BaMg2(PO4)2 [P321] by r2SCAN => density 3.14 g/cm3, formation energy with respect to competing phases 14 meV per atom, atomization energy per atom 5.63 eV atom⁻¹
Ca2YTe3 [P6_3/mcm] by PBE => density 4.80 g/cm3, formation energy with respect to competing phases 52 meV per atom, atomization energy per atom 4.05 eV atom⁻¹, density of states at the Fermi energy 0.34 per eV per atom
HgMoO4 [C2/c] by an optimally tuned hybrid (PBE-based, with a spin-orbit correction) => computed optimally tuned hybrid-functional separation between the lowest direct gap and the fundamental gap 0.27 eV
EuCu3O4 [Pm-3n] by r2SCAN => enthalpy of formation -1.45 eV atom⁻¹
LaIrIn [P-62m] by PBE => net magnetization 0.00 μ_B/atom
Cs2K3Zn5As5 [Amm2] by r²SCAN+rVV10 => enthalpy of formation -0.56 eV atom⁻¹
Ag2Se [P212121] by r²SCAN+D4 => net magnetization 0.00 μ_B/atom
Ba3SrCuO5 [Cmcm] by r2SCAN => net magnetization 0.00 μ_B/atom
LaNi2Al3 [Cmcm] by PBE => computed band gap 0.00 eV
Tm2CdS4 [Fd-3m] by r2SCAN => average volume per atom 24.5 Å^3/atom
PbB2O3F2 [Iba2] by HSE06 => computed band gap 6.45 eV
BiCuSCl2 [Cmcm], gap: HSE06, wavelength: 1550, thickness: 500 by an independent-particle absorption spectrum with spin-orbit coupling (PBE, with HSE06's shift) => computed absorption onset offset E_onset − E_g including SOC 0.12 eV, polarization-dependent absorption edge shift including spin-orbit effects 0.11 eV, absorption coefficient α at λ = 1550 nm (SOC included) 0.00 per μm, upper limit of solar power conversion efficiency (PCE) for a 500 nm film with SOC included 29.0 %, real part of the complex refractive index at 1550 nm including spin-orbit effects 3.07, birefringence at 1550 nm with SOC 0.336